Calculated properties

Compound, Symmetry, Theory, Calculated least direct gap [eV], Calculated band gap with spin-orbit coupling [eV], Density [g/cm³], Energy above competing phases [meV/atom]
O6Sb2Se, C2/c, HSE06, 4.09, 3.90, 4.68, 171